Within HISS, one added water molecule (whole or as two hydroxyls) in amorphous In-Zn oxide (In:Zn = 1:5) (at a site beside a void where it rests at charge 0 as two hydroxyls, with O bonded to Zn at 1.97 Å, Zn at 2.07 Å, Zn at 2.10 Å, and O bonded to Zn at 1.94 Å, Zn at 2.01 Å, In at 2.21 Å) (remark: a learned potential made the glass; not checked against measurements, and a related check on crystals missed; one site in one model) is found to have a total energy of the two-hydroxyl configuration minus that of the molecular configuration of -1.07 eV.
Within HSE06, an H2O impurity (one molecule, intact or as two OH) in amorphous InGaZnO4 from a 270 K/ps quench (at a site beside a void where it rests at charge 0 as two hydroxyls, with O bonded to Ga at 1.99 Å, Zn at 2.02 Å, Zn at 2.03 Å, and O bonded to Ga at 2.03 Å, In at 2.26 Å, In at 2.46 Å) (remark: a learned potential made the glass; not checked against measurements, and a related check on crystals missed; one site in one model) is found to have a total energy of the two-hydroxyl configuration minus that of the molecular configuration of -0.82 eV.
one added water molecule (whole or as two hydroxyls) in amorphous In-Ga-Zn oxide (In:Ga:Zn = 3:2:1) (at a site beside a void where it rests at charge 0 as two hydroxyls, with O bonded to Ga at 1.85 Å, In at 2.07 Å, and O bonded to Ga at 1.98 Å, In at 2.22 Å, In at 2.53 Å) was studied in r2SCAN (remark: a learned potential made the glass; not checked against measurements, and a related check on crystals missed; one site in one model), where its total energy of the two-hydroxyl configuration minus that of the molecular configuration equals -0.53 eV.